DFT results

| Compound | Space group | Case | Method | Calculated VBM–CBM gap [eV] |
|---|---|---|---|---|
| Au2CuIn | #139 | (100)-oriented surface, film 4.2 angstroms in thickness | DFT (LDA) | 0.0 |
| Cu2Hg4Al2Te3Se5 | #6 | - | B1WC | 0.7 |
| Sr2NH | #227 | - | hybrid DFT (HSE06) | 2.5 |
| Zr2TiN | #194 | (10-10)-oriented surface, film 11.0 angstroms in thickness | hybrid DFT (HSE06) | 0.0 |